{"formula": "Br2HgITl", "sg": "No. 11", "xc": "hybrid DFT (HSE06)", "calculated least direct gap [eV]": 3.07, "calculated band gap with spin-orbit coupling [eV]": 2.79, "calculated least direct gap with spin-orbit coupling [eV]": 2.88}